Tb3WO6(BO3) in P6_3, hexagonal | r2SCAN | electron mass m* in the basal (ab) plane: 4.0 m_0 | electron effective mass along c: 1.7 m_0
Na3CrRh2Se6 in C2/m | r²SCAN shifted to the HSE06 gap | static refractive index n(0): 3.09 | optical permittivity ε_opt: 9.56 | optical constant n at 589 nm: 4.37 | double refraction at long wavelengths: 0.518 | birefringence at 589 nm: 1.163 | photon energy at which the direct absorption coefficient reaches 1 μm⁻¹: 1.94 eV